Simulation summary

formula & system & method & remark & result \\
\hline
Dy-doped polar orthorhombic Hf$_{0.5}$Zr$_{0.5}$O$_{2}$ (Pca2₁) with Dy on 18.8% of cation sites and charge-compensating vacancies on 4.69% of O sites & stress-free, one quasi-random Hf13Zr13Dy6O61 cell, single domain, axis 1 the long one and 3 along the polarization as counted from fluorite & GGA-PBEsol & not checked against measurements; the polar phase is strongly distorted; a more distorted form of the stress-free polar phase is lower & piezoelectric constant e$_{31}$ 0.49 C/m²; piezoelectric constant e$_{32}$ -0.31 C/m²; piezoelectric constant e$_{15}$ 0.15 C/m²; piezoelectric constant e$_{24}$ 0.27 C/m² \\
periclase (MgO) & Na at the Mg position (Na$_\text{Mg}$), in its lowest form at each charge & HSE & the supercell may bias an open shell's anisotropy; not checked against measurements & formation energy relative to the unstrained crystal at -1.5% hydrostatic volume strain, defect charge 0 90 meV; formation energy relative to the unstrained crystal at +1.5% hydrostatic volume strain, defect charge 0 -91 meV; ΔE$_{f}$ at -2% biaxial strain in the (001) plane, lowest-energy defect orientation, q = 0 172 meV; ΔE$_{f}$ at +2% biaxial strain in the (001) plane, lowest-energy defect orientation, q = 0 -171 meV; change in defect formation energy at -1% strain under uniaxial stress along [110] for charge state 0, most favorable orientation 11 meV; change in defect formation energy at +1% strain under uniaxial stress along [110] for charge state 0, most favorable orientation -63 meV \\
isolated Cr⁰–Hg⁰ atom pair & lowest electronic state found, spin-unrestricted & scalar-relativistic PBE0 & unlike r2SCAN's & number of excess majority-spin electrons at a distance of 1.2 Å 2 \\
reaction Ni(Cp)* → Ni* + (Cp)* on Ni-terminated δ-Ni2Si(100) (axes b < a < c) & - & rev-vdW-DF2 & this method missed its lab check; the saddle has no imaginary mode on a rigid slab & forward barrier E$_{a}$,fwd, referenced to the adsorbed reactant 0.60 eV \\